The (11-23) facet of GaAl$_{3}$As$_{4}$ [R3m, #160] was studied in r²SCAN, where its surface formation energy equals 0.99 J m-2. The (2-1-13) surface of CaNiCo2O6 [R-3] (no spin) was studied in r2SCAN+rVV10, where its surface formation energy equals 1.73 J m-2. The (2 1 3) facet of Cu$_{3}$GeSe$_{4}$ [I-42m, #121] was studied in r²SCAN, where its surface formation energy equals 0.52 J m-2. Within r2SCAN+rVV10, the (1 0 2) facet of C$_{6}$Cl$_{6}$ (hexachlorobenzene) [P2$_{1}$/c, #14] is found to have a surface formation energy of 0.13 J m-2. The (0 1 0) facet of Cs$_{2}$WOF$_{6}$ [Cm, #8] was studied in r²SCAN, where its surface formation energy equals 0.33 J m-2. The (1 0 1) facet of In$_{2}$AsSe [P4/mmm, #123] was studied in r²SCAN, where its surface formation energy equals 0.39 J m-2. The (2 0 1) facet of Ca$_{4}$(O$_{2}$)F$_{6}$ [Cmmm, #65] was studied in r2SCAN+rVV10 (remark: perhaps lowered by a distortion), where its surface formation energy equals 0.60 J m-2. Within r2SCAN+rVV10, the (010) surface of Tl2PtSe2 [Pbam] is found to have a surface formation energy of 0.48 J m-2. Within r²SCAN, the (101) surface of Sb3AsO6 [P21] (remark: perhaps lowered by a distortion) is found to have a surface formation energy of 0.42 J m-2. The (2 1 0) facet of TiMnFeSi [F-43m, #216] was studied in r²SCAN, where its surface formation energy equals 2.06 J m-2. Within r2SCAN+rVV10, the (0 0 1) facet of Cs$_{2}$MgGeTe$_{4}$ [Fddd, #70] is found to have a surface formation energy of 0.18 J m-2. The (3 3 1) facet of Nowotny–Juza lithium zinc phosphide was studied in r²SCAN, where its surface formation energy equals 0.68 J m-2.